DFT results

TiCrN (P4/nmm), (100) surface, 7.3 Å film by r2SCAN (remark: doubtful: it includes the strain energy of another functional's geometry) -> surface energy 2.74 J m-2
(110) Fr₂TlRhF₆ surface (Fm3̄m), 9.8 Å thick by PBEsol -> surface energy 0.29 J m-2
(010) KCaBrI₂ surface (P2₁/m), 9.1 Å thick by r2SCAN -> surface energy 0.21 J m-2
(010) RbInP surface (C2/m), 6.2 Å thick by optPBE-vdW (remark: doubtful: it includes the strain energy of another functional's geometry) -> surface energy 0.54 J m-2